Calculated properties

r2SCAN+D3(BJ) predicts that a nanosheet of hafnium zirconium tin sulfide (HfZr2SnS8) [Cm] (1 layer) has a CBM depth below vacuum of 5.55 eV.
DFT-LDA gives a (010)-oriented surface of arsenopyrite-type FeSbS (8.8 Å film) (remark: doubtful) a work function of 4.77 eV.
optB86b-vdW gives molybdenum silicide (MoSi) [P213] a DOS within ~0.2 eV of EF of 0.674 states/eV per atom.
GGA-PBE gives the (110) surface of Ba2YNbO6 [Fm-3m] (9.0 Å film) a CBM depth below vacuum of 2.95 eV.
r2SCAN meta-GGA predicts that the (100) surface of Al3Sn [I4/mmm] (4.3 Å film) has a DOS within ~0.2 eV of EF of 0.414 states/eV per atom.
DFT-LDA gives AlInGa2O6 [Cm] (remark: doubtful: it includes the strain energy of another functional's geometry) an E_mix (ref. InGaO3 and AlGaO3, both Cm) of 38.02 meV atom⁻¹.
GGA-PBE gives V substituting for Zr in ZrAlB4 [Pmmm] (under +1% of biaxial strain in the (001) plane ({10-10} on the underlying hexagonal axes), 1 in 4) a DOS within ~0.4 eV of EF of 0.208 states/eV per atom, a spin polarization near the Fermi level of 0.79 %, a cell spin magnetic moment of 0.224 Bohr magnetons and a highest spin magnetic moment among all atomic sites of 0.218 Bohr magnetons.
PET-OMAD-S (machine-learned potential) predicts that a V_P[0] center in PtPBr [P3m1] (27-atom cell, from the pure elements) (remark: doubtful: it includes the strain energy of another functional's geometry) has a defect formation energy of 2.21 eV.